DFT results

Crystal & Symmetry & Functional & Lowest zone-center optical phonon frequency (negative if imaginary) [cm-1] \\
\hline
TaOS & No. 65 & MACE-MPA-0 (machine-learned potential) & 32.62 \\